When CdTe (P6_422) is calculated with hybrid DFT (HSE06), the electronic permittivity is 9.33, the refractive index is 3.05, the birefringence is 0.301, the reflectance below the gap is 0.257 and the electronic polarisability is 10.8 Å³ per formula unit. In experiments on CdTe (F-43m), the electronic permittivity is 7.3 and the refractive index is 2.67 (below the gap).
We ran DFT (r2SCAN) on SrP7 (P2_1/c) and found that its static dielectric constant is 11.
We ran HSE06+SOC on electron transport in Sr3Y2O6 (I4/mmm) and found that its highest power factor over relaxation time (300 K) is 2.6 ×10¹⁰ W/(m K² s), its highest power factor over relaxation time (600 K) is 7.3 ×10¹⁰ W/(m K² s) and its highest power factor over relaxation time (900 K) is 14 ×10¹⁰ W/(m K² s).
When SrB2C2 (I4/mcm) (300 K) is calculated with DFT (r2SCAN), the cubic forces at classical thermal displacements percent of harmonic is 12, the four phonon percent of heat carrying phonons scattering is 4 and the tunnelling percent of conductivity is 1.